DFT results

Within optB88-vdW//r2SCAN+rVV10, the reaction Mo(cht)(CO)3 → Mo(cht)(CO)2* + CO* (Mo(cht)(CO)3 = tricarbonyl(cycloheptatriene)molybdenum) at a full inhibitor layer of pyridine (bound by pyridine → C5H4N* + ½ H2; 4.7 per nm²) on clean tungsten (110) surface (1.48 nm² of surface per supercell) (remark: not checked against measurements; the inhibitors move aside, over an unknown barrier) is found to have an E(adsorbed products) − E(separated reactants) of 0.17 eV.
Within r2SCAN+rVV10, H2 adsorbed on surface product of Mo(NMe2)4 + O-H* → O-Mo(NMe2)3* + NHMe2 on a-HfO2 with 6.7 OH sites per square nanometer (1.19 nm² of surface per supercell) (remark: one patch of a glass that a learned potential made; the precursor's own reaction is doubtful) is found to have a Δμ per cell on adsorption (positive for positive end outward) of -0.02 e Å, a zero-point vibrational energy correction to E_ads of 0.07 eV and an entropy of adsorption in the harmonic approximation at 250 °C and 1 bar of -87 J/(mol K).
Within transition-state theory on r2SCAN+rVV10, the reaction NiCp2 → C10H9Ni* + H* (by C-H scission; NiCp2 = bis(cyclopentadienyl)nickel) at a full inhibitor layer of aniline (bound by aniline → C6H6N* + ½ H2; 1.9 per nm²) on clean ruthenium (0001) surface (surface cell area 1.57 nm², p = 10 Pa) (remark: not checked against measurements; from a constrained structure, not a true saddle; the top may be a constrained point on the way into the layer; with estimated vibrations) is found to have an activation energy of the reaction from the adsorbed state, from the local Arrhenius slope at 250 °C of 0.04 eV, a log10(ν / s⁻¹) of the reaction out of the adsorbed state at 250 °C of 10.2, a common logarithm of the forward reaction rate coefficient (per second, from the adsorbed state) at 250 °C of 9.9, a log10 of the reverse rate constant in s⁻¹ at 250 °C of 4.9 and a log10 γ (γ = reaction probability per collision) at 250 °C of -0.1.
Within optB88-vdW//r2SCAN+rVV10, bis(ethylcyclopentadienyl)ruthenium adsorbed on a full inhibitor layer of (dimethylamino)trimethylsilane (bound by SiMe3(NMe2) → SiC5H14N* + ½ H2; 1.9 per nm²), less one molecule per cell, on bare Cu(110) (1.08 nm² cell) (remark: not checked against measurements) is found to have a molecular E_ads, negative for exothermic adsorption of -1.36 eV.
Within transition-state theory on HSE06-D3(BJ)//r2SCAN+rVV10, tetrakis(dimethylamido)hafnium adsorbed on β-Si3N4(0001) with 6.0 Si-H and 6.0 NH per nm² (1.50 nm² cell, gas at 10 Pa) (remark: not checked against measurements) is found to have a log10 of the fractional coverage of physisorbed or chemisorbed intact molecules in equilibrium with the gas at 250 °C, not counting reactions of -8.3.
Within transition-state theory on r2SCAN+rVV10, WOCl4 adsorbed on a full inhibitor layer of butanethiol (bound by BuSH → C4H9S* + ½ H2; 5.6 per nm²) on clean TiN(100) (surface cell area 1.78 nm², p = 10 Pa) (remark: not checked against measurements; the adsorbed precursor is ionized, so this holds only at about one per cell; the reference layer relaxed to a lower form; with estimated vibrations) is found to have a log10 of the fractional coverage of physisorbed or chemisorbed intact molecules in equilibrium with the gas at 400 °C, not counting reactions of -7.9.
Within optB88-vdW//r2SCAN+rVV10, Co(CO)3(NO) adsorbed on a full inhibitor layer of (dimethylamino)trimethylsilane (bound by SiMe3(NMe2) + H* → SiC3H9* + C2H7N; 2.8 per nm²) on a-SiO2 with an OH site density of 4.1 sites/nm² (1.45 nm² of surface per supercell) (remark: not checked against measurements; one patch of a glass that a learned potential made; the slab has a lower form) is found to have a molecular E_ads, negative for exothermic adsorption of -0.64 eV.
Within transition-state theory on r2SCAN+rVV10, the reaction O-H* + Mo(PhEt)2 → O-Mo(PhEt)(PhEt·H)* (Mo(PhEt)2 = bis(ethylbenzene)molybdenum) on Co native oxide surface model: wurtzite CoO(0001), 5.7 OH/nm², all bridging (surface cell area 1.40 nm², p = 10 Pa) (remark: this method missed its lab check on sticking probabilities; a lower path may exist; with estimated vibrations) is found to have a log10(ν / s⁻¹) of the reaction out of the adsorbed state at 250 °C of 13.2 and a common logarithm of the forward reaction rate coefficient (per second, from the adsorbed state) at 250 °C of -2.4.
Within optB88-vdW//r2SCAN+rVV10, the reaction O-[C4H12NSi]* + Hf(NMe2)4 → O-Hf(NMe2)3* + [C4H12NSi]NMe2 (Hf(NMe2)4 = tetrakis(dimethylamido)hafnium) at a full inhibitor layer of bis(dimethylamino)dimethylsilane (bound by SiMe2(NMe2)2 + H* → SiC4H12N* + C2H7N; 2.0 per nm²), less one molecule per cell, on amorphous MoO3, OH coverage 4.1 nm⁻² (native MoOx model) (1.46 nm² of surface per supercell) (remark: not checked against measurements; a structure isn't fully relaxed; from a constrained structure, not a true saddle; its electronic state is in doubt; may be too low, as electrons probably enter the slab's coarsely sampled conduction band; one patch of a glass that a learned potential made) is found to have an apparent activation energy relative to the separated reactants of -0.18 eV and an activation barrier from the adsorbed state of 1.95 eV.
The reaction N-H* + RuO4 → N-RuO3(OH)* on (NH2 + H)/Si(100)-(2×1) (1 NH2 and 1 H per dimer, all NH2 on the same side of the row) (1.18 nm² of surface per supercell) was studied in optB88-vdW//r2SCAN+rVV10 (remark: r2SCAN+rVV10 missed its lab check on barriers), where its apparent activation energy relative to the separated reactants equals 0.27 eV.
The reaction acetone → acetone* (bound by its C and its O, with one of the surface's OH pulled off it and onto the C in the product's settled form) on a-Al2O3 with an OH site density of 7.2 sites/nm² (1.11 nm² of surface per supercell) was studied in rev-vdW-DF2//r2SCAN+rVV10 (remark: not checked against measurements; one patch of a glass that a learned potential made; the slab has a lower form), where its ΔE_r for forming the adsorbed products from the non-interacting reactants, with the surface annealed equals -0.70 eV.